DFT results

Q: What does MS2 give for Ag2Cu3Ni [P-3m1]?
A: The electronic density of states near the Fermi level (within about 0.2 eV) is 0.469 states/eV per atom.

Task: estimate the DFT (r2SCAN) result for Pb4SnTe5 [Immm].
Answer: ΔHf -0.46 eV/atom